First-principles data

At the PBEsol level, VTaNb2N4 [P-6m2] (P-6m2 order with 9% unlike pairs) shows a mean atomic volume of 10 Å³/atom.

According to LDA, TaWMoP3 [P3m1] has an a of 3.221 angstrom, a cell parameter along the c axis of 9.657 angstrom, a density of 10.60 g/cm3 and an average nearest-neighbor distance ⟨dNN⟩ of 2.448 angstrom.

At the PBEsol level, NiNaF3 [Pm-3m] (on the lattice of NiHgF3) shows an average nearest-neighbor distance ⟨dNN⟩ of 2.166 angstrom and a Na-site bond length averaged over the 12 nearest neighbours of 2.829 angstrom.

At the RPBE level, ordered Mg0.5Cd0.5Se [R3m] (-0.5% biaxial strain in the (10-10) plane) shows an energy relative to the unstrained structure of 0.304 meV atom⁻¹ and a direction-averaged in-plane stress σip (positive for tension) of -0.329 GPa.

According to rSCAN, TaNbO5 [P1] (P1 order with 67% unlike pairs) (remark: doubtful: it includes the strain energy of another functional's geometry) has a total-energy difference E − E(ordered Pm) of -4.126 meV atom⁻¹.

At the optB86b-vdW level, HfTi3O8 [C2/m] (remark: doubtful) shows an electron band mass of 0.98 m_0.

At the LDA level, GaBAsSb [R3m] shows a formation energy from the elements of 0.2 eV per atom.

According to PBEsol, FePtPdNi [Pmmm] (+0.75% biaxial strain in the (010) plane) has an a of 3.647 angstrom, a cell parameter along the b axis of 3.754 angstrom, a cell parameter along the c axis of 3.835 angstrom, a density of 13.16 g/cm3, an average nearest-neighbor distance ⟨dNN⟩ of 2.617 angstrom and a shortest Fe–X distance (X in the first shell) of 2.617 angstrom.

According to PBE, Hf5TaN6 [Amm2] (+0.8% biaxial strain in the (001) plane) has a mean atomic volume of 12 Å³/atom.

According to r²SCAN, PbSnF4 (lead tin tetrafluoride) [C222_1] has an a of 7.110 angstrom, a cell parameter along the b axis of 7.231 angstrom, a cell parameter along the c axis of 8.183 angstrom, a density of 6.346 g/cm3, an average nearest-neighbor distance ⟨dNN⟩ of 2.200 angstrom and a shortest Sn–X distance (X in the first shell) of 2.110 angstrom. In experiments on PbSnF4 (tetragonal, P4/nmm), the density is 6.57 g/cm³ (X-ray density).

According to r²SCAN, Ti2IrNi [Fm-3m] has an electronic density of states near the Fermi level (within about 0.2 eV) of 0.910 states/eV per atom and an average vF of 3.216 10⁵ m/s.

At the r²SCAN level, cubic RbPbI3 [Pm-3m] shows a modulus of rigidity (Hill average) of 7.34 GPa, a Young's modulus (Voigt–Reuss–Hill average) of 19.18 GPa, an elastic modulus C11 of 40.63 GPa, an elastic modulus C12 of 4.61 GPa and an elastic modulus C44 of 3.61 GPa.

According to PBEsol, GeTiO4 [Cmmm] has a calculated smallest direct gap of 1.211 eV.

At the r²SCAN level, HfTiV4H8 [I-4] (at 16 GPa) shows a volume change of -7.455 %.

According to PBE+D3(BJ), GaAlSeS [P3m1] (-1.2% biaxial strain in the (0001) plane) has a mean atomic volume of 23 Å³/atom.

At the PBE+D3(BJ) level, Ga4TeSe2S [P3m1] (-4.5% biaxial strain in the (0001) plane) (remark: without LO-TO splitting) shows an ω_max(Γ) of 348 cm^-1.